amorphous HfO₂ with 6.7 × 10¹⁴ F atoms/cm², reaction Hf(MeCp)2Me(OMe) → Hf(MeCp)2(OMe)* + Me* (Hf(MeCp)2Me(OMe) = methoxo(methyl)bis(methylcyclopentadienyl)hafnium), surface cell area 1.19 nm², p = 10 Pa by transition-state theory on HSE06-D3(BJ)//r²SCAN+rVV10 (remark: r2SCAN+rVV10 missed its lab check on sticking probabilities; a lower path may exist; crowded by its periodic images; one patch of a glass that a learned potential made; the slab has a lower form) => log10(k/s⁻¹) from the adsorbed state at 250 °C 5.0
amorphous SiO₂ with 4.1×10¹⁴ OH/cm², reaction O-H* + Ru(tmm)(CO)3 → O-Ru(CO)3(tmm·H)* (Ru(tmm)(CO)3 = tricarbonyl(trimethylenemethane)ruthenium) at a full inhibitor layer of benzoic acid (bound by PhCOOH + OH* → C7H5O2* + H2O; 3.4 per nm²), less one molecule per cell,, surface cell area 1.45 nm², p = 10 Pa by transition-state theory on rev-vdW-DF2//r²SCAN+rVV10 (remark: not checked against measurements; one patch of a glass that a learned potential made; the slab has a lower form; with estimated vibrations) => log10(k/s⁻¹) from the adsorbed state at 250 °C -7.3